DFT results

At the GGA-PBEsol level, TiTa2WCo8 [P3m1] shows a density of 12.38 g/cm3, a ⟨dNN⟩ of 2.446 Å, a unit-cell parameter a of 4.661 Å, a c lattice constant of 7.597 Å and an average distance from the W site to its 16 nearest neighbors of 2.756 Å.
According to GGA-PBEsol, ordered In0.5Al0.5Hf0.5Zr1.5N [P3m1, no. 156] has a density of 7.875 g/cm3, a ⟨dNN⟩ of 2.434 Å, a unit-cell parameter a of 3.229 Å, a c lattice constant of 14.53 Å and an average distance from the In site to its 12 nearest neighbors of 3.163 Å.
At the GGA-PBE level, lacunar spinel V4GaS8 [F-43m, no. 216] (under uniaxial strain of +1.2% in the [001] direction) shows a density of 3.804 g/cm3, a ⟨dNN⟩ of 2.305 Å, a minimum distance from S to its nearest neighbors of 2.304 Å, a longest S–neighbour distance in the first coordination sphere of 2.559 Å and an average Poisson strain of -0.327 %.
According to GGA-PBEsol, CaPb9Co2 [P6/mmm, no. 191] has a density of 10.21 g/cm3, a ⟨dNN⟩ of 2.940 Å, a unit-cell parameter a of 9.225 Å, a c lattice constant of 4.465 Å and an average first-shell bond length around the Pb site of 3.211 Å.
At the GGA-PBE level, CoCuAl2 [R3m, no. 160] shows a density of 5.444 g/cm3, a ⟨dNN⟩ of 2.499 Å, a unit-cell parameter a of 2.748 Å, a c lattice constant of 24.69 Å and an average distance from the Co site to its 12 nearest neighbors of 2.620 Å.
At the r²SCAN level, LuCuSSe [I4_1md, no. 109] shows a density of 7.115 g/cm3, a ⟨dNN⟩ of 2.473 Å, a unit-cell parameter a of 5.358 Å, a c lattice constant of 11.37 Å and an average distance from the Cu site to its 5 nearest neighbors of 2.665 Å.
At the GGA-PBEsol level, Al2GaBNSb3 [Amm2, no. 38] shows a density of 5.089 g/cm3, a ⟨dNN⟩ of 2.103 Å, a unit-cell parameter a of 3.755 Å, a unit-cell edge length b of 7.871 Å, a c lattice constant of 11.34 Å and an average first-shell bond length around the Sb site of 2.258 Å.
At the r2SCAN+D3(BJ) level, ScIn2Sb2As [P-6m2, no. 187] shows a density of 4.854 g/cm3, a ⟨dNN⟩ of 2.712 Å, a unit-cell parameter a of 4.615 Å, a c lattice constant of 11.00 Å and an average distance from the Sb site to its 4 nearest neighbors of 2.963 Å.
According to GGA-PBEsol, half-Heusler NiMnSb [F-43m] (+2.4% uniaxial strain along [001]) has a density of 7.885 g/cm3, a ⟨dNN⟩ of 2.526 Å, a minimum distance from Mn to its nearest neighbors of 2.526 Å, a longest Mn–neighbour distance in the first coordination sphere of 2.526 Å and an average Poisson strain of -0.780 %. In the lab, unstrained NiMnSb (C1_b half-Heusler, F-43m) shows a density of 7530 kg/m³.
At the LDA level, ordered TlCl0.5I0.5 [R-3m, no. 166] shows a density of 7.033 g/cm3, a ⟨dNN⟩ of 3.171 Å, a unit-cell parameter a of 4.619 Å, a c lattice constant of 21.89 Å and an average distance from the Tl site to its 6 nearest neighbors of 3.237 Å.
According to GGA-PBEsol, BaNbPt4 [F-43m, no. 216] has a density of 15.13 g/cm3, a ⟨dNN⟩ of 2.845 Å, a unit-cell parameter a of 7.626 Å and an average distance from the Nb site to its 16 nearest neighbors of 3.196 Å.
At the GGA-PBE level, Bi2CdS4 [I-42d, no. 122] (6 GPa) shows a density of 7.483 g/cm3, a ⟨dNN⟩ of 2.677 Å, a minimum distance from Cd to its nearest neighbors of 2.646 Å, a longest Cd–neighbour distance in the first coordination sphere of 2.646 Å and a change in cell volume of -22.76 %.
According to GGA-PBE, SrCu2PbSe4 [Ama2, no. 40] has a density of 5.881 g/cm3, a ⟨dNN⟩ of 2.583 Å, a unit-cell parameter a of 11.41 Å, a unit-cell edge length b of 10.66 Å, a c lattice constant of 6.856 Å and an average distance from the Pb site to its 4 nearest neighbors of 2.810 Å.
At the GGA-PBE level, PbZn3SeSTe2 [Cm] shows a density of 5.656 g/cm3, a ⟨dNN⟩ of 2.535 Å, a unit-cell parameter a of 9.517 Å, a unit-cell edge length b of 8.300 Å, a c lattice constant of 5.722 Å and an interaxial angle β in the conventional cell of 91.26 °.
At the GGA-PBEsol level, In7N5As2 [R3m, no. 160] shows a density of 6.561 g/cm3, a ⟨dNN⟩ of 2.248 Å, a unit-cell parameter a of 3.688 Å, a c lattice constant of 65.98 Å and an average distance from the N site to its 4 nearest neighbors of 2.206 Å.
At the GGA-PBEsol level, W (tungsten) [Im-3m, no. 229] shows a density of 19.41 g/cm3, a ⟨dNN⟩ of 2.734 Å, a unit-cell parameter a of 3.156 Å and an average distance from the W site to its 8 nearest neighbors of 2.734 Å. When it is measured, the density is 19.3 g/cm³ (bulk) and a = 3.17 Å (bcc).